Q: What does PET-OMat-S (machine-learned potential) give for Ti2W2N3 in I4/mmm?
A: The Hill shear modulus is 170.9 GPa, the VRH Young's modulus is 431.8 GPa, the single-crystal elastic constant C11 is 607.4 GPa, the single-crystal elastic constant C12 is 125.7 GPa, the single-crystal elastic constant C13 is 154.4 GPa and the single-crystal elastic constant C33 is 657.0 GPa.

Q: What does r2SCAN meta-GGA give for tellurium trioxide (TeO₃) in R-3c, rhombohedral?
A: The Hill shear modulus is 117.3 GPa, the VRH Young's modulus is 261.9 GPa, the single-crystal elastic constant C11 is 233.1 GPa, the single-crystal elastic constant C12 is -21.55 GPa, the single-crystal elastic constant C13 is 93.56 GPa and the single-crystal elastic constant C33 is 303.1 GPa.

Task: estimate the PET-OMat-S (machine-learned potential) result for V₅RhSi₂ in P-4m2, tetragonal.
Answer: Hill shear modulus 98.77 GPa, VRH Young's modulus 252.9 GPa, single-crystal elastic constant C11 304.6 GPa, single-crystal elastic constant C12 153.8 GPa, single-crystal elastic constant C13 102.8 GPa and single-crystal elastic constant C33 399.5 GPa

Q: What does r2SCAN meta-GGA give for Mg₂HgCdTe₄ in P3m1, trigonal?
A: The Hill shear modulus is 13.36 GPa, the VRH Young's modulus is 35.96 GPa, the single-crystal elastic constant C11 is 58.47 GPa, the single-crystal elastic constant C12 is 32.69 GPa and the single-crystal elastic constant C13 is 25.52 GPa.

Task: estimate the MACE-MPA-0 (machine-learned potential) result for CaIn₂Bi₂ in P6₃/mmc, hexagonal.
Answer: Hill shear modulus 13.58 GPa, VRH Young's modulus 35.46 GPa, single-crystal elastic constant C11 47.20 GPa, single-crystal elastic constant C12 21.27 GPa, single-crystal elastic constant C13 22.64 GPa and single-crystal elastic constant C33 46.19 GPa

Task: estimate the EAM (force field) result for MgZrPd2 in P63/mmc (remark: doubtful: it relaxed to a cell whose proportions differ from the given one's by over 8%).
Answer: Hill shear modulus 25.15 GPa, VRH Young's modulus 70.50 GPa, single-crystal elastic constant C11 155.8 GPa, single-crystal elastic constant C12 118.0 GPa, single-crystal elastic constant C13 80.25 GPa and single-crystal elastic constant C33 206.7 GPa

Q: What does rVV10 give for skippenite (Bi2Se2Te) in R-3m?
A: The Hill shear modulus is 21.08 GPa, the VRH Young's modulus is 53.27 GPa, the energy difference ΔE with respect to the Pm phase is 9.28 meV per atom and the Hill-averaged Poisson ratio is 0.264.

Task: estimate the MACE-MPA-0 (machine-learned potential) result for MgHgMn₂Te₄ in R3m, rhombohedral (remark: not the ground state).
Answer: Hill shear modulus 13.40 GPa, VRH Young's modulus 36.14 GPa, single-crystal elastic constant C11 63.31 GPa, single-crystal elastic constant C12 31.79 GPa, single-crystal elastic constant C13 26.10 GPa and single-crystal elastic constant C33 62.92 GPa